Simulation summary

DFT (PBEsol) predicts that TlVF6 [R-3m] has an elastic Debye temperature of 160.7 K. r2SCAN meta-GGA predicts that SrCaCl$_{2}$Br$_{2}$ [P-1, no. 2] has a calculated band gap of 5.67 eV. Stillinger-Weber (force field) predicts that CdHgZn$_{3}$S$_{5}$ [Imm2, no. 44] has a bulk modulus of 76 GPa. rVV10 gives InAl$_{3}$P$_{3}$As [P3m1, no. 156] (remark: without LO-TO splitting) a highest zone-center phonon of 436 cm-1. PBEsol on HSE06 bands with spin–orbit coupling gives tin carbide (SnC) [P4$_{2}$/mnm, no. 136] (remark: doubtful) a hole mobility at 300 K (mean over directions) of 171.9 cm²/(V s), a hole mobility at 300 K (in the basal plane) of 197.1 cm²/(V s) and a hole mobility at 300 K (along c) of 121.3 cm²/(V s). r2SCAN+D4 predicts that Al$_{3}$InS$_{4}$Se$_{2}$ [Cm, no. 8] (remark: doubtful: it includes the strain energy of another functional's geometry) has an energy of mixing from In2S2Se and Al2S2Se in the I41md structure of -1.180 meV/atom. PET-OMAD-S (machine-learned potential) predicts that Ga$_{3}$Al$_{2}$BAs$_{6}$ [P3m1, no. 156] (-0.8% (0001) biaxial strain) has an energy relative to the unstrained cell of 1.353 meV/atom and a mean in-plane stress, positive in tension of -1.292 GPa. HSE06 hybrid DFT predicts that CoMn7 [Fm-3m] (remark: doubtful) has a magnetic moment of 3.93 μB/atom. rVV10 gives H2AlCl5 [P1] (remark: doubtful: this method may have relaxed the cell to another structure than the given one) a lowest optical phonon at the zone centre (negative if imaginary) of 47.22 cm⁻¹. HSE06 hybrid DFT gives YNi$_{2}$In [R-3m, no. 166] a lowest optical phonon at the zone centre (negative if imaginary) of 102.0 cm⁻¹. HSE06 hybrid DFT predicts that ordered Hf$_{0.5}$Ti$_{0.5}$Al$_{3}$ [P-6m2, no. 187] has a formation energy of -0.33 eV/atom. GFN1-xTB (tight binding) gives CSi$_{3}$ [P2/m, no. 10] a density of states within about 0.4 eV of the Fermi level of 0.140 states/eV per atom and a highest zone-centre vibration of the computed cell of 694.4 cm⁻¹. HSE06 hybrid DFT gives CaF2-type platinum dialuminide a lowest optical phonon at the zone centre (negative if imaginary) of 235.6 cm⁻¹. r2SCAN meta-GGA predicts that ScZrAuZn [P4mm, no. 99] has a volume of 18.9 Å³/atom. MACE-MPA-0 (machine-learned potential) predicts that MgGa$_{2}$HfO$_{6}$ [R3, no. 146] (under uniaxial strain of +2.4% in the [11-20] direction) has a volume of 10.9 Å³/atom. HSE06 hybrid DFT predicts that ZnAl2SiP4 [I-42m] has a formation energy of -0.56 eV/atom. DFT-LDA gives K$_{2}$Li$_{2}$PbO$_{4}$ [C2/m, no. 12] (remark: doubtful: it includes the strain energy of another functional's geometry) a formation energy of -1.71 eV/atom. HSE06 hybrid DFT gives ScInS$_{2}$ [P6$_{3}$/mmc, no. 194] (-3% (0001) biaxial strain) a lattice constant a of 3.626 Å, a lattice constant c of 15.15 Å, a density of 4.311 g/cm³, a mean distance to the nearest neighbour of 2.700 Å, a shortest distance from S to its first shell of neighbours of 2.560 Å and a longest distance from S to its first shell of neighbours of 2.560 Å. r2SCAN meta-GGA gives Cs$_{2}$InBiIBr$_{5}$ [P1, no. 1] (remark: doubtful) a transverse speed of sound in a polycrystal of 1.113 km/s and an elastic Debye temperature of 107.1 K. r2SCAN+rVV10 predicts that PtNi2Co3 [P4/mmm] has a formation energy of 0.00 eV/atom. PET-OMat-S (machine-learned potential) gives In4PAs3 [C2/m] a bulk modulus of 59 GPa. r2SCAN meta-GGA predicts that Hf$_{2}$V$_{3}$Co [R-3m, no. 166] (under uniaxial strain of +1% in the [11-20] direction) (remark: without LO-TO splitting) has a highest zone-center phonon of 328 cm-1. r2SCAN meta-GGA predicts that Ti$_{3}$Ag$_{4}$ [I4/mmm, no. 139] (remark: without LO-TO splitting) has a highest zone-center phonon of 286 cm-1. vdW-DF3-opt1 gives C49 hafnium disilicide a calculated band gap of 0.00 eV. As measured, it has a band gap of 0 eV (metallic, no gap). DFT-LDA gives ZnSnBi$_{2}$ [R3m, no. 160] an elastic constant C13 of 24.49 GPa, an elastic constant C33 of 66.39 GPa, an elastic constant C44 of 13.83 GPa, a Poisson's ratio (Hill average) of 0.327, a longitudinal speed of sound in a polycrystal of 2.901 km/s and a transverse speed of sound in a polycrystal of 1.471 km/s. DFT (PBEsol) predicts that Zn$_{2}$TaN$_{3}$ [Cmc2$_{1}$, no. 36] has a mean electronic relative permittivity of 7.042 and a long-wavelength refractive index (mean over directions) of 2.654. r2SCAN meta-GGA predicts that WMo2VC4 [Pmm2] has a density of states within about 0.2 eV of the Fermi level of 0.433 states/eV per atom. r2SCAN meta-GGA gives Cu$_{2}$CdSiSe$_{2}$Te$_{2}$ [C2, no. 5] a volume of 25.1 Å³/atom. LDA+SOC gives CuAg$_{8}$ [I4/mmm, no. 139] (remark: doubtful) a density of states within about 0.2 eV of the Fermi level of 0.258 states/eV per atom. optB86b-vdW gives FrYTe$_{2}$ [P6$_{3}$/mmc, no. 194] a volume of 39.3 Å³/atom. r2SCAN meta-GGA gives Ir$_{3}$Si [P4/mmm, no. 123] a resistivity times mean free path, ρλ (in the basal plane) of 5.435 10⁻¹⁶ Ω m² and a resistivity times mean free path, ρλ (along c) of 5.995 10⁻¹⁶ Ω m². LAK predicts that LaAgCuZn$_{3}$ [P-6m2, no. 187] (remark: doubtful: it includes the strain energy of another functional's geometry) has a formation energy of -0.24 eV/atom.